[r²SCAN] orthorhombic Ag₈Hg₃MnGe₄O₁₆ (space group Imm2): bulk modulus = 96 GPa
[r²SCAN] GdCu5In (space group Pnma): bulk modulus = 114 GPa
[r²SCAN] tetragonal Al₈Ge (aluminum germanide) (space group I4/mmm): bulk modulus = 89 GPa
[r²SCAN] orthorhombic Yb-Zn compound YbZn₂ (space group Imma): bulk modulus = 60 GPa
[r²SCAN] corundum-type Mg₄Nb₂O₉: bulk modulus = 160 GPa
[r²SCAN] Y3Ag4Zn4 (space group Immm): bulk modulus = 76 GPa
[r²SCAN] trigonal Li₃Ni₄Si₂ (lithium nickel silicide) (space group P3̄m1): bulk modulus = 117 GPa
[r²SCAN] tetragonal TlSr₂YCu₂O₇ (space group P4/mmm): bulk modulus = 131 GPa
[r²SCAN] cubic Ru-Pt compound RuPt₇ (space group Fm3̄m): bulk modulus = 260 GPa
[r²SCAN] Pr3MgIn2 (space group P-3m1): bulk modulus = 49 GPa
[r2SCAN+rVV10] tetragonal TlPb₄Se₅ (thallium lead selenide) (space group I4/mmm): bulk modulus = 52 GPa
[r²SCAN] hexagonal Sc₁₀In₃Sb₃ (scandium indium antimonide) (space group P6̄2m): bulk modulus = 75 GPa
[PBEsol] tetragonal LaOsGe₃ (lanthanum osmium germanide) (space group I4mm): bulk modulus = 112 GPa
[r²SCAN] monoclinic Sr₂InGe (strontium indium germanide) (space group P2₁/m): bulk modulus = 36 GPa
[r2SCAN+rVV10] K3AuGe4 (space group Pmmn): bulk modulus = 24 GPa
[r²SCAN] rhombohedral Pt₃ZnB (platinum zinc boride) (space group R3̄m): bulk modulus = 187 GPa
[r2SCAN+rVV10] hexagonal Zr₁₀Al₃Sb₃ (zirconium aluminum antimonide) (space group P6̄2m): bulk modulus = 116 GPa
[r2SCAN+rVV10] orthorhombic YGaS₃ (yttrium gallium sulfide) (space group Cmcm): bulk modulus = 77 GPa
[r2SCAN+U] triclinic Na₂Ni₃O₅ (sodium nickel oxide) (space group P1̄): bulk modulus = 131 GPa
[r²SCAN] trigonal Ir-Pt compound IrPt₅ (space group P3̄m1): bulk modulus = 288 GPa
[r²SCAN] hexagonal Ta-Cu compound TaCu₂ (space group P6₃/mmc): bulk modulus = 197 GPa
[r2SCAN+rVV10] InAsTe3 (space group Pnma): bulk modulus = 24 GPa
[r²SCAN] sulvanite Cu3NbS4 (space group P-43m): bulk modulus = 43 GPa
[r2SCAN+rVV10] Mg2Ge2As3P (space group C2): bulk modulus = 64 GPa